First-principles data

Crystal; Space group; Theory; Result
Cu3AsSe4; Pmn21; r2SCAN+rVV10; volume 21 Å³ per atom
orthorhombic CaHfO3; Pnma; TASK; calculated excess of the least direct gap over the band gap in TASK 0.00 eV